Simulation summary

- tetragonal K3CrO8 in I-42m, #121, neutral native O interstitial, 24-atom supercell, referenced to the pure elements: PBEsol formation energy 1.01 eV